Calculated properties

Compound  Symmetry  System  experiment  Functional  Remark  Result
cubic ZrOS  -  (001) surface plane, 11.5 Å film  -  HSE06@PBE  -  calculated minimum direct band gap 3.237 eV
TiSi2TaC4  P3m1  Pb substituting for Ti, 1 in 4  -  PBE  -  D(E) averaged from about 0.4 eV below to about 0.4 eV above E$_{F}$ 0.234 states/eV per atom
sulvanite-type Cu$_{3}$VSe$_{4}$  -  neutral vanadium vacancy defect (Va$_{\mathrm{V}}$), 32-atom cell  -  r²SCAN  -  avg. 1NN radial relaxation around the defect (+ outward, − inward) -0.038 Å; maximum displacement of a host atom from its unrelaxed position 0.103 Å
RhPbBi  No. 46  (010) surface plane, 10.1 Å film  -  PET-OMAD-S (machine-learned potential)  -  surface energy γ 0.47 J/m^2
SnGe$_{2}$O$_{6}$  No. 5  -  -  rigid-ion Morse (force field)  -  V/N 18.2 Å³/atom
InAlS$_{3}$  No. 161  (11$\bar{2}$0) surface plane, 9.5 Å film  -  LDA  -  E$_{vac}$ − E$_{VBM}$ 6.22 eV
TiSiO$_{4}$  No. 31  -  -  HSE06  -  calculated widest DOS gap near the Fermi level E$_{F}$ 3.223 eV; calculated highest occupied to lowest unoccupied eigenvalue gap 3.223 eV
ReSTe  No. 216  (001) surface plane, 15.2 Å film  -  RPBE  doubtful: it includes the strain energy of another functional's geometry  surface energy γ 0.36 J/m^2
W$_{4}$GaS$_{8}$  No. 216  (001) surface plane, 4.9 Å film  -  revPBE  -  vacuum work function 4.34 eV
Ga$_{2}$SeS  -  free-standing 2D crystal  -  r²SCAN  -  maximum phonon frequency at Γ (simulation cell) 339.7 1/cm
zircon-type LuPO4  I41/amd  neutral O vacancy, 36-atom cell  -  PBEsol  -  avg. 1NN radial relaxation around the defect (+ outward, − inward) -0.169 Å; maximum displacement of a host atom from its unrelaxed position 0.177 Å
AlIn$_{5}$Te$_{3}$Se$_{3}$  -  free-standing 2D crystal  -  r²SCAN  -  E$_{form}$ -0.57 eV atom⁻¹
KBi$_{2}$  No. 141  potassium-site strontium (Sr$_{\mathrm{K}}$), under +3.6% of biaxial strain in the (001) plane, 6.25% Sr  -  PBEsol  doubtful  D(E) averaged from about 0.4 eV below to about 0.4 eV above E$_{F}$ 0.330 states/eV per atom
Pb$_{3}$ZrTiSnO$_{9}$  No. 6  -  -  MACE-MPA-0 (machine-learned potential)  -  E$_{form}$ -2.20 eV atom⁻¹
wurtzite InP  -  (10$\bar{1}$0) surface plane, 3.6 Å film  InP (F-43m): surface energy = 0.86 J/m² (single crystal, (110) face, indentation bend fracture)  r²SCAN  doubtful: it includes the strain energy of another functional's geometry  surface energy γ 0.51 J/m^2
Si$_{7}$C  No. 215  -  -  MACE-MPA-0 (machine-learned potential)  -  V/N 17.3 Å³/atom
2H-WSSe  -  free-standing 2D crystal, 1 layer  -  r²SCAN  doubtful  CBM depth below vacuum 4.16 eV
MgHgZnTe$_{3}$  No. 44  -  -  PBEsol  -  E$_{form}$ -0.44 eV atom⁻¹
Cd2P3I  C2/c  (001) surface, 3.7 Å film  -  PBE  doubtful: it includes the strain energy of another functional's geometry  surface energy γ 0.31 J/m^2
PdSe2  Pa-3  (110) surface, 6.7 Å film  -  PBEsol  -  surface energy γ 0.68 J/m^2
epsilon-HfH2  I4/mmm  W substituting for Hf, 1 in 16  -  r²SCAN  -  substitution energy 3.12 eV
SnSi5C6  P3m1  -  -  HSE06@PBE  -  calculated widest DOS gap near the Fermi level E$_{F}$ 1.587 eV; calculated highest occupied to lowest unoccupied eigenvalue gap 1.587 eV
MgCdZn$_{2}$O$_{4}$  No. 6  -  -  PBE  doubtful  static dielectric constant ε$_{0}$ 10.2
matlockite-type BaFCl  -  -  -  GLLB-SC  -  calculated band gap 9.59 eV